formula & space group & system & functional & volume [Å³/atom] \\
\hline
Bi₄SiSe₇ & No. 164 & - & vdW-DF-cx & 26.9 \\
Mg₈NbPd₄₀Sb₇ & No. 139 & - & r2SCAN & 16.8 \\
Mg3BeCr8F48 & P-1 & - & r²SCAN+U+rVV10 & 11.5 \\
MgZnSeS & No. 156 & - & HSE06 & 23.0 \\
La₂MnN₃ & No. 1 & - & r2SCAN & 15.3 \\
K₂MgZnF₆ & No. 123 & - & r2SCAN & 12.9 \\
Mn₅Co₃ & No. 65 & - & r²SCAN+rVV10 & 12.1 \\
Cs24Pr7LuSb16O48 & P-3m1 & - & r2SCAN & 23.2 \\
Ag32O & Pm-3m & no spin & r2SCAN & 17.2 \\
Sc₉O₅Te₅ & No. 85 & - & r²SCAN+rVV10 & 18.7 \\
Sc2InSe & P4/nmm & - & r²SCAN+rVV10 & 22.1 \\
BaPdO₃ & No. 221 & - & r2SCAN & 13.4 \\